Crystal, Symmetry, Theory, Result
Lu2YFe3Al3, #166, DFT-PBEsol, ρ_calc 7.56 g cm⁻³; density of states at the Fermi level 0.68 per eV per atom
MgNb2N4, #92, DFT (r2SCAN), magnetic moment 0.00 μ_B/atom